Simulation summary

Rb2BaPu2O7 in I4/mmm | HSE | calculated least direct gap: 2.50 eV
RbAgGeF6 in P312 | HSE | calculated least direct gap: 5.00 eV | calculated band gap with spin-orbit coupling: 4.87 eV | calculated least direct gap with spin-orbit coupling: 4.87 eV
MnZrBr6 in P-31c, trigonal | r²SCAN+U+rVV10 | calculated least direct gap: 2.67 eV
NdEr3S6 in P2_1/m, monoclinic | HSE (remark: 4f levels left out) | calculated least direct gap: 1.80 eV
CsCl3 in R-3m, rhombohedral | HSE | calculated least direct gap: 3.95 eV | calculated band gap with spin-orbit coupling: 3.81 eV
BaSr2Bi2 in P-3m1, trigonal | HSE | calculated least direct gap: 1.34 eV | calculated band gap with spin-orbit coupling: 1.01 eV | calculated least direct gap with spin-orbit coupling: 1.01 eV
CaTbCuSe3 in Cmcm, orthorhombic | HSE (remark: 4f levels left out) | calculated least direct gap: 2.07 eV
LuInI6 in C2, monoclinic | r²SCAN+rVV10 | calculated least direct gap: 2.00 eV | calculated band gap with spin-orbit coupling: 1.59 eV
C14H12MnN6O6 in P2_1/c, monoclinic | HSE | calculated least direct gap: 3.03 eV
C10H16Cl3N5Os in C2/c, monoclinic | r²SCAN+rVV10 | calculated least direct gap: 2.12 eV | calculated band gap with spin-orbit coupling: 2.02 eV
Rb2US4 in I4/mmm, tetragonal | HSE | calculated least direct gap: 1.38 eV | calculated band gap with spin-orbit coupling: 0.98 eV | calculated least direct gap with spin-orbit coupling: 0.98 eV
Rb3Mg2PuCl9 in P-3m1, trigonal | HSE | calculated least direct gap: 1.41 eV